Simulation summary

DFT (r2SCAN) run on V_O–S complex near the a-HfO2/a-In2O3 interface, in the amorphous HfO2, 0.0 Å away from interface 1 (remark: one site in one model; one charge is only metastable; the glass itself may hold the carrier; the same calculation in HSE06 missed its lab check) finished: defect level (+2/+1) above EV of a-In2O3 = 1.33 eV